Formula  System  Functional  Remark  System potential energy measured from that of the unperturbed target and the free projectile [eV]
bare W(100)  one impact of a neutral 8 eV He atom, incident along the normal, on a line that passes 0.70 Å from W at the top and 1.57 Å from W 1.5 Å below the top, slab at 0 K, at the moment of the greatest force on the projectile  RPBE on r2SCAN geometries  not checked against measurements; one trajectory, not a mean  6.33
monoclinic-phase HfO<sub>2</sub>(-111) without adsorbates  one impact of a neutral 25 eV Cl atom, incident along the normal, on a line that passes 0.80 Å from O 1.2 Å below the top and 1.59 Å from Hf 1.2 Å below the top, slab at 0 K, at the moment of the greatest force on the projectile  r2SCAN meta-GGA  not checked against measurements; one trajectory, not a mean  12.62
Pt(111) without adsorbates  one impact of a neutral 6.8 eV Xe atom, projectile launched 45° from the normal, aimed to miss one top-layer platinum atom by 1.72 Å and another by 1.99 Å, 0 K substrate, taken when the projectile feels the strongest force  r2SCAN+rVV10 on r2SCAN geometries  not checked against measurements; one trajectory, not a mean  1.82
bare silicon (100) with p(2×2) dimer buckling  one impact of a neutral 15 eV Ar atom, normal impact on a slab at 0 K, aimed 0.1 Å away from the topmost Si, with a top Si atom 0.10 Å off the incident axis and another Si, 1.4 Å deep, 1.82 Å off it, taken when the force acting on the projectile is strongest  r2SCAN meta-GGA  not checked against measurements; one trajectory, not a mean  5.77
free sheet of graphene  one impact of a neutral 25 eV Ar atom, incident along the normal, on a line that passes 1.10 Å from C at the top and 1.11 Å from C at the top, slab at 0 K, at the moment of the greatest force on the projectile  PBEsol on r2SCAN geometries  not checked against measurements; one trajectory, not a mean  12.82
amorphous SiO2 with 4.1 Si-CH3 per nm²  one impact of a neutral 25 eV Ar atom, incident along the normal, aimed at a point 0.1 Å from the highest Si atom, on a line that passes 1.28 Å from H 1.7 Å above the top and 1.40 Å from C 0.8 Å above the top, slab at 0 K, at the moment of the greatest force on the projectile  PBEsol on r2SCAN geometries  not checked against measurements; one trajectory, not a mean; a learned potential made the glass  12.55
rearranged form of amorphous Si3N4 with F and NH  one impact of a neutral 25 eV Ar atom, incident along the normal, aimed at a point 0.1 Å from the middle of the widest gap between the top atoms, on a line that passes 0.24 Å from H 1.7 Å below the top and 0.37 Å from N 2.5 Å below the top, slab at 0 K, at the moment of the greatest force on the projectile  r2SCAN meta-GGA  not checked against measurements; one trajectory, not a mean; a learned potential made the glass  8.23